Calculated properties

| Crystal | Space group | Case | Functional | Remark | Result |
|---|---|---|---|---|---|
| monoclinic Ca<sub>3</sub>MgIn<sub>16</sub> | Pm, #6 | - | GGA-PBEsol | - | ΔH<sub>f</sub> -0.16 eV atom⁻¹ |
| tetragonal Ag<sub>7</sub>Al | I4/mmm, #139 | - | DFT-LDA | - | mean density of states in a window of roughly ±0.2 eV centred on E<sub>F</sub> 0.283 states/eV per atom |
| orthorhombic Y<sub>5</sub>Ga<sub>3</sub>N<sub>8</sub> | C222, #21 | - | r²SCAN | doubtful | electron effective mass 0.39 mₑ |
| Sr2ZrHfO6 | C2/m | - | SOGGA11 | - | ΔH<sub>f</sub> -2.93 eV atom⁻¹ |
| CaGa4O7 | C2/c | - | GGA-PBEsol | - | electron effective mass 0.35 mₑ |
| tetragonal TaRhAl<sub>5</sub> | P4/mmm, #123 | - | GGA-PBEsol | - | atomic volume 16.0 A^3/atom |
| monoclinic Al<sub>2</sub>TeSe<sub>4</sub> | C2/m, #12 | lattice parameters set to Ga<sub>2</sub>TeSe<sub>4</sub> values | SCAN | - | m<sub>h</sub>* (harmonic average over directions) 0.754 mₑ |
| tetragonal Zr<sub>4</sub>CoGa | P4/mcc, #124 | - | N12 | doubtful: it includes the strain energy of another functional's geometry | ΔH<sub>f</sub> -0.40 eV atom⁻¹ |
| tetragonal Sc<sub>3</sub>Ga<sub>2</sub>N<sub>5</sub> | I-4m2, #119 | - | r²SCAN | - | atomic volume 13.3 A^3/atom |
| cubic NaLuRhSb | P-43m, #215 | - | PET-MAD-S 1.6 (machine-learned potential) | - | ω<sub>max</sub>(Γ) of the simulation cell 237.3 1/cm; energy relative to the ordered F-43m structure 83.03 meV atom⁻¹ |
| trigonal NaAgBaFeV<sub>2</sub>O<sub>8</sub> | P3m1, #156 | +1% (0001) biaxial strain | HSE | doubtful: a missing or small moment may come from starting with too little spin, or none | calculated bandgap 3.01 eV |
| cubic Ba<sub>2</sub>IrC<sub>6</sub> | Fm-3m, #225 | - | MACE-MPA-0 (machine-learned potential) | - | atomic volume 13.4 A^3/atom |